Q: What does r2SCAN+rVV10 give for GaPOS₃ [P1, no. 1] (+2.4% uniaxial strain along [001])?
A: The volume is 20.7 Å³/atom.

Q: What does r2SCAN give for Ba₃SrLi₃AgAs₄ [Cm, no. 8]?
A: The volume is 26.6 Å³/atom.